hybrid DFT (HSE06) predicts that tetragonal Sr2Au4SnSi3 (space group P-4m2, #115) has a theoretical band gap of 0.00 eV.
hybrid DFT (HSE06) predicts that Cs3NaPu2Cl9 (space group P-3m1) has a theoretical band gap of 0.00 eV.